Simulation summary

Task: estimate the r2SCAN meta-GGA result for Au2HoSi2 (I4/mmm).
Answer: (ρλ)_max (worst transport axis) 18.3 ×10⁻¹⁶ Ω m²

Task: estimate the r2SCAN meta-GGA result for PtAu5 (Cmmm).
Answer: (ρλ)_max (worst transport axis) 11.2 ×10⁻¹⁶ Ω m²

Task: estimate the r2SCAN meta-GGA result for TiTa2NbB4 (Pmm2).
Answer: (ρλ)_max (worst transport axis) 23.8 ×10⁻¹⁶ Ω m²

Task: estimate the r2SCAN+U result for AcCrO6Os (P312).
Answer: (ρλ)_max (worst transport axis) 933 ×10⁻¹⁶ Ω m²

Task: estimate the r2SCAN meta-GGA result for La6RhZn (I4/mmm).
Answer: (ρλ)_max (worst transport axis) 131 ×10⁻¹⁶ Ω m²

Q: What does r2SCAN meta-GGA give for CaLa3Pt2 (Pmc21)?
A: The (ρλ)_max (worst transport axis) is 53.2 ×10⁻¹⁶ Ω m².

Task: estimate the r2SCAN meta-GGA result for AlMn8Nb3 (Cm).
Answer: (ρλ)_max (worst transport axis) 73.9 ×10⁻¹⁶ Ω m²

Task: estimate the r2SCAN meta-GGA result for Ge2La7Ru2 (Imm2).
Answer: (ρλ)_max (worst transport axis) 92.8 ×10⁻¹⁶ Ω m²